## C12H8ClN3OS in P-1
r²SCAN+rVV10 results
minimum C–Cl interatomic distance: 1.74 Å

## NdFeSi in P4/nmm
r²SCAN results
minimum Fe–Si interatomic distance: 2.42 Å
minimum Nd–Fe interatomic distance: 3.03 Å

## LaPdBi2 in P4/nmm
r²SCAN+rVV10 results
minimum Pd–Bi interatomic distance: 2.79 Å
smallest bismuth–bismuth separation d_min: 3.30 Å
minimum La–Pd interatomic distance: 3.31 Å

## LaCu2Zn2 in I4/mmm
r²SCAN results
smallest copper–copper separation d_min: 2.50 Å
minimum Cu–Zn interatomic distance: 2.51 Å
minimum La–Cu interatomic distance: 3.15 Å

## Ca6Ag2Al in Fmmm
r²SCAN results
minimum Ca–Ag interatomic distance: 3.11 Å
minimum Ca–Al interatomic distance: 3.22 Å

## Ni5CuAl4 in P4/mmm
r²SCAN results
minimum Ni–Al interatomic distance: 2.43 Å
minimum Ni–Cu interatomic distance: 2.45 Å

## CsK2PuF6 in R3
r²SCAN+U results
minimum Pu–F interatomic distance: 2.30 Å
minimum K–F interatomic distance: 2.57 Å
minimum Cs–F interatomic distance: 2.89 Å

## BaIrSb2 in R-3m
r²SCAN+rVV10 results
minimum Ir–Sb interatomic distance: 2.72 Å
minimum Ba–Sb interatomic distance: 3.38 Å

## La2Pt4CuSb3 in P-4m2
r²SCAN results
minimum Pt–Sb interatomic distance: 2.58 Å
minimum Pt–Cu interatomic distance: 2.59 Å
minimum La–Pt interatomic distance: 3.45 Å

## C13H15NO5S in P-1
r²SCAN+rVV10 results
minimum C–H interatomic distance: 1.08 Å
minimum C–O interatomic distance: 1.21 Å
smallest carbon–carbon separation d_min: 1.37 Å
minimum C–N interatomic distance: 1.42 Å
minimum O–S interatomic distance: 1.44 Å

## Cs2NaHoCl6 in Fm-3m
r²SCAN+rVV10 results
minimum Ho–Cl interatomic distance: 2.60 Å
minimum Na–Cl interatomic distance: 2.70 Å
minimum Cs–Cl interatomic distance: 3.75 Å

## Sr2ZnBiAs in Cmc21
r²SCAN+rVV10 results
minimum Zn–As interatomic distance: 2.43 Å
minimum Zn–Bi interatomic distance: 2.70 Å
minimum Sr–As interatomic distance: 3.18 Å

## AcH(CN2) in Cmcm
r²SCAN results
minimum C–N interatomic distance: 1.23 Å
minimum Ac–H interatomic distance: 2.68 Å

## V7Zn in R-3m
r²SCAN results
smallest vanadium–vanadium separation d_min: 2.50 Å
smallest zinc–zinc separation d_min: 2.52 Å

## SrMgZnGa2 in I-4m2
r²SCAN results
smallest gallium–gallium separation d_min: 2.52 Å
minimum Mg–Ga interatomic distance: 2.70 Å
minimum Zn–Ga interatomic distance: 2.70 Å
minimum Sr–Ga interatomic distance: 3.36 Å

## Mn2ZnGa in P4/mmm
r²SCAN results
minimum Mn–Ga interatomic distance: 2.69 Å
minimum Mn–Zn interatomic distance: 2.69 Å

## La2RhAgIn in P21/m
r²SCAN results
minimum Rh–In interatomic distance: 2.74 Å
minimum La–Rh interatomic distance: 2.84 Å
minimum Ag–In interatomic distance: 2.94 Å

## InHfF6 in Fm-3m
r²SCAN results
minimum Hf–F interatomic distance: 2.00 Å
minimum In–F interatomic distance: 2.30 Å

## ZrPtZn2 in Cmcm
r²SCAN results
smallest zinc–zinc separation d_min: 2.46 Å
minimum Pt–Zn interatomic distance: 2.55 Å
minimum Zr–Pt interatomic distance: 2.76 Å

## HfRhZn in Cmcm
r²SCAN results
smallest zinc–zinc separation d_min: 2.58 Å
minimum Rh–Zn interatomic distance: 2.63 Å
minimum Hf–Rh interatomic distance: 2.72 Å

## Mg3ZrCu4 in R-3m
r²SCAN results
minimum Mg–Cu interatomic distance: 2.70 Å
minimum Zr–Cu interatomic distance: 2.71 Å

## BiInSnCl6 in P-31c
r²SCAN+rVV10 results
minimum Bi–Cl interatomic distance: 2.73 Å
minimum Sn–Cl interatomic distance: 2.85 Å
minimum In–Cl interatomic distance: 3.12 Å

## HfNiCuSi2 in I-4m2
r²SCAN results
minimum Cu–Si interatomic distance: 2.29 Å
minimum Ni–Si interatomic distance: 2.29 Å
minimum Hf–Si interatomic distance: 2.86 Å

## SmFeB4 in Pbam
r²SCAN results
smallest boron–boron separation d_min: 1.70 Å
minimum Fe–B interatomic distance: 2.27 Å
minimum Sm–B interatomic distance: 2.64 Å

## Na2SrNpF8 in I-4m2
r²SCAN+U results
minimum Np–F interatomic distance: 2.28 Å
minimum Na–F interatomic distance: 2.45 Å
minimum Sr–F interatomic distance: 2.47 Å

## Sr4GeSe5 in I4
r²SCAN+rVV10 results
minimum Ge–Se interatomic distance: 2.52 Å
minimum Sr–Se interatomic distance: 3.07 Å

## Zr4C2SbAs in P-6m2
r²SCAN results
minimum Zr–C interatomic distance: 2.34 Å
minimum Zr–As interatomic distance: 2.75 Å
minimum Zr–Sb interatomic distance: 3.02 Å

## VMnRu2 in Fm-3m
r²SCAN results
minimum Mn–Ru interatomic distance: 2.59 Å
minimum V–Ru interatomic distance: 2.59 Å

## Co8Ni3 in C2/m
r²SCAN results
smallest nickel–nickel separation d_min: 2.43 Å
smallest cobalt–cobalt separation d_min: 2.44 Å
minimum Co–Ni interatomic distance: 2.46 Å

## Na2NbBr6 in R-3
r²SCAN+rVV10 results
minimum Nb–Br interatomic distance: 2.58 Å
minimum Na–Br interatomic distance: 2.91 Å

## filled skutterudite PrOs4P12
r²SCAN results
smallest phosphorus–phosphorus separation d_min: 2.31 Å
minimum Os–P interatomic distance: 2.37 Å
minimum Pr–P interatomic distance: 3.12 Å

## I4Cl in P1
r²SCAN+rVV10 results
minimum I–Cl interatomic distance: 2.41 Å
smallest iodine–iodine separation d_min: 2.84 Å